First-principles data

Q: What does r²SCAN+rVV10 give for SiMeCl3 adsorbed on Ir(111), with a quarter layer of O in fcc hollows (2×2) (molecular adsorption, coverage 0.98 nm⁻²) (remark: not checked against measurements; at best metastable, as a reacted form is lower in r2SCAN+rVV10)?
A: The E_slab+ads − E_slab − E_ads,free is -0.77 eV.

Q: What does ωB97X-D3(BJ) give for gaseous POF3⁻ (doublet, anion of: phosphoryl fluoride)?
A: The zero-point energy EZP is 0.303 eV, the harmonic frequency of the softest vibrational mode is 202 cm⁻¹ and the highest harmonic frequency is 1227 cm⁻¹.

Q: What does HSE06 hybrid DFT give for O interstitial in amorphous In-Ga-Zn-O (In:Ga:Zn = 2:1:2) (peroxide-type site, coordination in charge state 0: O_a (Zn 1.95 Å, In 2.14 Å), O_b (In 2.17 Å, In 2.34 Å)) (remark: a learned potential made the glass; not checked against measurements, and a related check on crystals missed; the RPA puts such levels lower in energy; one site in one model)?
A: The transition level ε(0/−2) measured down from the CBM is 0.57 eV.

Task: estimate the BEEF-vdW on rev-vdW-DF2 geometries result for an ordered monolayer of the phosphonic acid C4H11O3P (R-PO(OH)2 → RPO3H* + H*, R = butyl, H* on a surface anion) on bare monoclinic HfO2(-111) substrate (packing density 2.29 molecules/nm², 1 per supercell) (remark: this kind of calculation missed its lab check; such changes were mostly too negative; protons moved, so the layer isn't quite the equation's product).
Answer: ΔΦ (vacuum level shift, no band bending) -1.24 eV